DFT results

r²SCAN gives the (001) surface of Hf3P (Cmcm) a surface energy of 2.12 J m⁻². r²SCAN gives the (101) W7V2Nb surface (P2/m, No. 10) a surface energy of 3.58 J m⁻². r²SCAN gives the (100) surface of ErPt2 (Fd-3m) a surface energy of 1.60 J m⁻². DFT-LDA predicts that the (041) Ni2CoHoB2 surface (Cmmm, No. 65) (no spin) has a surface energy of 2.43 J m⁻². DFT-LDA predicts that the (201) Be2RuNi2Tm surface (Cmmm, No. 65) (no spin) has a surface energy of 2.44 J m⁻². r²SCAN gives the (100) surface of LaYScAlO6 (P42/n) a surface energy of 1.58 J m⁻². GGA-PBEsol predicts that the (102) surface of Mg2Pd5P2 (P4/mmm) has a surface energy of 1.39 J m⁻². r²SCAN predicts that the (001) surface of ZrNi2Be3 (Cmmm) (no spin) has a surface energy of 2.37 J m⁻².